ordered Mg0.5Zn0.5O (No. 8), +3% (001) biaxial strain by PET-OMat-S+D3(BJ) (machine-learned potential) => atomic volume 12 A^3/atom
K6ZnSe4 (P63mc), -0.75% biaxial strain in the (0001) plane by r²SCAN => harmonic mean of the directional hole effective masses 1.240 mₑ, E_strained − E_unstrained 0.504 meV per atom, direction-averaged in-plane stress σip (positive for tension) -0.296 GPa
ThGa (Pnma), +1.5% uniaxial strain along [001], other dimensions held by GGA-PBEsol => calculated energy gap 0.0 eV
Gd2Au2GaP (No. 187), under 2 GPa pressure by PET-OMat-S (machine-learned potential) => atomic volume 21 A^3/atom
CrCoAs (P4/nmm) by PET-OMat-S (machine-learned potential) => atomic volume 13 A^3/atom
Ge2Ga2Te5 (No. 164), +1.5% (0001) biaxial strain by rev-vdW-DF2 => direction-averaged in-plane stress σip (positive for tension) 1.016 GPa
SbTaAs2I2 (P3m1), at 4 GPa by r²SCAN => DOS near EF (about ±0.2 eV) 0.689 states/eV per atom
ordered Mg0.2Cd0.4Zn0.4S (No. 12) by GGA-PBE => average nearest-neighbor distance at the 6-coordinate S site 2.655 Å